First-principles data

According to transition-state theory on rev-vdW-DF2//r²SCAN+rVV10 (no better than guessing on published processes), the initial uptake of Si2Cl6 with no inhibitor on bare W(110) versus amorphous Si3N4 with 4.3 NH2 and 4.3 NH per nm² (precursor at 10 Pa) (remark: this method missed its lab check on sticking probabilities; first steps on ideal surfaces, not a film's selectivity; one patch of a glass that a learned potential made; the slab has a lower form; this approach missed its lab check on selectivity) has a log10 of the uptake rate on W(110) over that on Si3N4 (250 °C) of 2.0, a log10 of the uptake rate on W(110) over that on Si3N4 (400 °C) of 2.1 and a log10 of the uptake rate on W(110) over that on Si3N4 (550 °C) of 2.1.